Calculated properties

wurtzite-structure AlN containing 16.7 at.% calcium and 16.7 at.% hafnium relative to total cations, (0001) thin film under -2% biaxial strain, one quasirandom Al32Ca8Hf8N48 supercell by r2SCAN+rVV10 -> effective number of nearest neighbors of Al 3.9, average bond distance of Al to its bonded neighbors 1.897 Å, effective number of nearest neighbors of Ca 4.0, average bond distance of Ca to its bonded neighbors 2.261 Å, effective number of nearest neighbors of Hf 4.0, average bond distance of Hf to its bonded neighbors 2.035 Å
Al-doped tetragonal (P42/nmc) Hf0.5Zr0.5O2 with Al on 6.25% of cation sites and compensating vacancies on 1.56% of O sites, Hf15Zr15Al2O63 SQS supercell, one configuration, matched to the polar phase's (001) plane at -1% biaxial strain, own lowest-energy orientation by r2SCAN+rVV10 -> effective number of nearest neighbors of Al 4.0, average bond distance of Al to its bonded neighbors 1.810 Å, effective number of nearest neighbors of Hf 6.2, average bond distance of Hf to its bonded neighbors 2.110 Å, effective number of nearest neighbors of Zr 6.7, average bond distance of Zr to its bonded neighbors 2.145 Å
zinc blende Al0.75Sc0.25N with Zr on 6.25% of the cation sites and compensating vacancies on 2.08% of the cation sites, stress-free, one quasi-random Al32Sc12Zr3N48 cell by r2SCAN+rVV10 -> effective number of nearest neighbors of Al 4.0, average bond distance of Al to its bonded neighbors 1.911 Å, effective number of nearest neighbors of Sc 4.0, average bond distance of Sc to its bonded neighbors 2.067 Å, effective number of nearest neighbors of Zr 3.9, average bond distance of Zr to its bonded neighbors 2.048 Å
monoclinic (P21/c) Hf0.5Zr0.5O2 with Al on 6.25% of the cation sites and Ta on 6.25% of the cation sites, clamped to the polar phase's (001) plane at -2% biaxial strain, in its own lowest orientation, one quasi-random Hf14Zr14Al2Ta2O64 cell by r2SCAN+rVV10 -> effective number of nearest neighbors of Al 5.4, average bond distance of Al to its bonded neighbors 1.937 Å, effective number of nearest neighbors of Hf 6.6, average bond distance of Hf to its bonded neighbors 2.110 Å, effective number of nearest neighbors of Zr 6.5, average bond distance of Zr to its bonded neighbors 2.116 Å